We ran r2SCAN molecular dynamics on the recoil ejection of SiH from the surface of Si(100)-(2×1), with one NH2 and one H on each dimer, and every NH2 on the same side of the row (kick along the outward normal to the group SiH as a whole, which has 3 Si-Si bonds to the surface and whose Si lies 2.28 Å below the highest atom, 1.18 nm² cell at 0 K) (remark: this method missed its lab check on differences between elements' cohesive energies) and found that its threshold recoil energy is 9.43 eV and its ratio of the threshold recoil energy to the frozen-atom removal energy is 1.34.